hydroxylated monoclinic HfO2(-111), with 2.3 terminal OH and 2.3 bridging OH per nm², reaction O-H* + HfCl4 → O-HfCl3* + HCl at a full inhibitor layer of (dimethylamino)trimethylsilane (bound by SiMe3(NMe2) + H* → SiC3H9* + C2H7N; 3.1 per nm²), 1.31 nm² cell, gas at 10 Pa; transition-state theory on HSE06-D3(BJ)//r2SCAN+rVV10 (remark: not checked against measurements; a higher saddle may lie on the way; an unconfirmed saddle; with estimated vibrations); log10 of the first-order rate constant for reaction of the adsorbed species, in s⁻¹, at 250 °C: -15.4
bare TiN(100), reaction [C8H17S]* + Mo(CO)6 → [C8H17S]Mo(CO)5* + CO at a full inhibitor layer of 1-octanethiol (bound by OctSH → C8H17S* + ½ H2; 5.6 per nm²), 1.78 nm² cell, gas at 10 Pa; transition-state theory on optB88-vdW//r2SCAN+rVV10 (remark: not checked against measurements; from a constrained structure, not a true saddle; with estimated vibrations); log10 of the first-order rate constant for reaction of the adsorbed species, in s⁻¹, at 250 °C: -83.3
Cu (111), bare, reaction HfCl4 → HfCl3* + Cl* at a full inhibitor layer of 1-hexene (bound by BuCHCH2 → C6H11* + ½ H2; 2.7 per nm²), A = 1.48 nm², P = 10 Pa; transition-state theory on optB88-vdW//r2SCAN+rVV10 (remark: not checked against measurements; the inhibitors move aside, over an unknown barrier; the top may be a constrained point on the way into the layer; with estimated vibrations); log10 of the first-order rate constant for reaction of the adsorbed species, in s⁻¹, at 250 °C: 11.0; log10 of the backward rate constant (s⁻¹) at 250 °C: 10.1; log₁₀ of the forward reaction rate per surface site (s⁻¹) at 250 °C, back reaction ignored: 4.0
Ru (0001), bare, reaction Ru(C6H6)(chd) → Ru(chd)* + C6H6* (Ru(C6H6)(chd) = (benzene)(1,3-cyclohexadiene)ruthenium) at a full inhibitor layer of bis(dimethylamino)dimethylsilane (bound by SiMe2(NMe2)2 → SiC6H17N2* + ½ H2; 1.9 per nm²), A = 1.57 nm², P = 10 Pa; transition-state theory on r2SCAN+rVV10 (remark: not checked against measurements; from a constrained structure, not a true saddle; the inhibitors move aside, over an unknown barrier; the top may be a constrained point on the way into the layer; with estimated vibrations); log10 of the first-order rate constant for reaction of the adsorbed species, in s⁻¹, at 250 °C: -0.9
pristine (110) surface of NiAl, reaction [C4H9S]* + Ru(EtCp)2 → EtCp* + [C4H9S]Ru(EtCp) (Ru(EtCp)2 = bis(ethylcyclopentadienyl)ruthenium) at a full inhibitor layer of butanethiol (bound by BuSH → C4H9S* + ½ H2; 6.5 per nm²), less one molecule per cell,, A = 0.92 nm², P = 10 Pa; transition-state theory on rev-vdW-DF2//r2SCAN+rVV10 (remark: not checked against measurements; a lower path may exist; an inhibitor lifts off the surface, over an unknown barrier; from a constrained structure, not a true saddle; the reference layer relaxed to a lower form; with estimated vibrations); log10 of the first-order rate constant for reaction of the adsorbed species, in s⁻¹, at 250 °C: -46.6
a-Al2O3 (7.2 OH/nm²), reaction [C7H5O2]* + MoCl5 → Cl* + [C7H5O2]MoCl4* at a full inhibitor layer of benzoic acid (bound by PhCOOH + OH* → C7H5O2* + H2O; 4.5 per nm²), less one molecule per cell,, A = 1.11 nm², P = 10 Pa; transition-state theory on rev-vdW-DF2//r2SCAN+rVV10 (remark: not checked against measurements; from a constrained structure, not a true saddle; one patch of a glass that a learned potential made; the slab has a lower form; with estimated vibrations); log10 of the first-order rate constant for reaction of the adsorbed species, in s⁻¹, at 400 °C: -4.4
W (110), bare, reaction HfCp2Me2 → Hf(C5H5)2Me* + Me* (HfCp2Me2 = bis(cyclopentadienyl)dimethylhafnium) at a full inhibitor layer of aniline (bound by aniline → C6H6N* + ½ H2; 2.7 per nm²), A = 1.48 nm², P = 10 Pa; transition-state theory on rev-vdW-DF2//r2SCAN+rVV10 (remark: not checked against measurements; from a constrained structure, not a true saddle; its electronic state is in doubt; with estimated vibrations); log10 of the first-order rate constant for reaction of the adsorbed species, in s⁻¹, at 250 °C: -19.1
hydroxylated (0001) surface of hexagonal La2O3 with 10.0 OH groups per nm², reaction HfCl4 → HfCl3* + Cl* at a full inhibitor layer of butanethiol (bound by BuSH + OH* → C4H9S* + H2O; 5.8 per nm²), A = 1.20 nm², P = 10 Pa; transition-state theory on optB88-vdW//r2SCAN+rVV10 (remark: not checked against measurements; an unconfirmed saddle; the inhibitors move aside, over an unknown barrier; the slab has a lower form; the surface has many forms, and lower ones may exist; with estimated vibrations); log10 of the first-order rate constant for reaction of the adsorbed species, in s⁻¹, at 250 °C: -13.1
bare Pt(111), reaction MoCl5 → MoCl4* + Cl* at a full inhibitor layer of butanethiol (bound by BuSH → C4H9S* + ½ H2; 5.4 per nm²), 1.67 nm² cell, gas at 10 Pa; transition-state theory on rev-vdW-DF2//r2SCAN+rVV10 (remark: not checked against measurements; an unconfirmed saddle; each molecule is taken to wait as the bound ion; includes a rearrangement of the surface; the adsorbed precursor is ionized, so this holds only at about one per cell; the inhibitors move aside, over an unknown barrier; with estimated vibrations); log10 of the first-order rate constant for reaction of the adsorbed species, in s⁻¹, at 400 °C: -6.9
bare Mo(110), reaction [C6H17N2Si]* + Ru(tmm)(CO)3 → [C6H17N2Si]Ru(tmm)(CO)2* + CO (Ru(tmm)(CO)3 = tricarbonyl(trimethylenemethane)ruthenium) at a full inhibitor layer of bis(dimethylamino)dimethylsilane (bound by SiMe2(NMe2)2 → SiC6H17N2* + ½ H2; 2.0 per nm²), 1.54 nm² cell, gas at 10 Pa; transition-state theory on r2SCAN+rVV10 (remark: not checked against measurements; an upper limit; from a constrained structure, not a true saddle; the true top may be higher; with estimated vibrations); log10 of the first-order rate constant for reaction of the adsorbed species, in s⁻¹, at 250 °C: -6.3
wz-CoO(0001) with 5.7 bridging OH nm⁻², as a model of the native oxide on cobalt, reaction O-[C6H11]* + MoCl5 → O-MoCl4* + [C6H11]Cl* at a full inhibitor layer of 3-hexyne (bound by hexyne + H* → C6H11*; 2.8 per nm²), A = 1.40 nm², P = 10 Pa; transition-state theory on rev-vdW-DF2//r2SCAN+rVV10 (remark: not checked against measurements; a higher saddle may lie on the way; an unconfirmed saddle; other bonds change too; the adsorbed precursor is ionized, so this holds only at about one per cell; this method nearly closes the oxide's gap; with estimated vibrations); log10 of the first-order rate constant for reaction of the adsorbed species, in s⁻¹, at 400 °C: -7.7
a-SiO2 (4.1 OH/nm²), reaction O-H* + RuCpEt(CO)2 → O-Ru(C5H5)(CO)2* + C2H6 (RuCpEt(CO)2 = dicarbonyl(cyclopentadienyl)(ethyl)ruthenium) at a full inhibitor layer of bis(dimethylamino)dimethylsilane (bound by SiMe2(NMe2)2 + H* → SiC4H12N* + C2H7N; 2.1 per nm²), A = 1.45 nm², P = 10 Pa; transition-state theory on optB88-vdW//r2SCAN+rVV10 (remark: not checked against measurements; a structure isn't fully relaxed; from a constrained structure, not a true saddle; one patch of a glass that a learned potential made; the slab has a lower form; with estimated vibrations); log10 of the first-order rate constant for reaction of the adsorbed species, in s⁻¹, at 250 °C: -20.6
a-WO3 with 4.1 OH/nm² (W native oxide model), reaction Mo(PhEt)2 → C16H19Mo* + H* (by C-H scission; Mo(PhEt)2 = bis(ethylbenzene)molybdenum), A = 1.46 nm², P = 10 Pa; transition-state theory on rev-vdW-DF2//r2SCAN+rVV10 (remark: this method missed its lab check on sticking probabilities; a lower path may exist; an electron probably moves on adsorption; an upper limit; one patch of a glass that a learned potential made; the adsorbed molecule is an ion; with estimated vibrations); log10 of the first-order rate constant for reaction of the adsorbed species, in s⁻¹, at 250 °C: -21.2
amorphous Si3N4 with 4.3 NH2 and 4.3 NH per nm², reaction N-H* + Ir(MeCp)(chd) → N-Ir(MeCp)(chd·H)* (Ir(MeCp)(chd) = (1,3-cyclohexadiene)(methylcyclopentadienyl)iridium), 1.16 nm² cell, gas at 10 Pa; transition-state theory on ωB97M-V//r2SCAN+rVV10 (remark: r2SCAN+rVV10 missed its lab check on sticking probabilities; its edge-sharing tetrahedra may be unusually reactive; one patch of a glass that a learned potential made; the saddle may be that of another motion; the slab has a lower form; with estimated vibrations); log10 of the first-order rate constant for reaction of the adsorbed species, in s⁻¹, at 250 °C: -9.2
amorphous MoO3 with 4.1 OH per nm² (a model of molybdenum's native oxide), reaction Mo(C6H6)2 → Mo(C6H6)* + C6H6, 1.46 nm² cell, gas at 10 Pa; transition-state theory on optB88-vdW//r2SCAN+rVV10 (remark: r2SCAN+rVV10 missed its lab check on sticking probabilities; a higher saddle may lie on the way; a lower path may exist; from a constrained structure, not a true saddle; its electronic state is in doubt; one patch of a glass that a learned potential made; other bonds change too; the path was followed in a higher electronic state; with estimated vibrations); log10 of the first-order rate constant for reaction of the adsorbed species, in s⁻¹, at 250 °C: 5.3
hydroxylated (0001) surface of wurtzite ZnO with 5.6 bridging OH groups per nm², reaction HfCl4 → HfCl3* + Cl* at a full inhibitor layer of butanethiol (bound by BuSH + OH* → C4H9S* + H2O; 5.5 per nm²), A = 1.44 nm², P = 10 Pa; transition-state theory on rev-vdW-DF2//r2SCAN+rVV10 (remark: not checked against measurements; a higher saddle may lie on the way; an unconfirmed saddle; other bonds change too; the polar slab has an unscreened field; with estimated vibrations); log10 of the first-order rate constant for reaction of the adsorbed species, in s⁻¹, at 250 °C: -13.4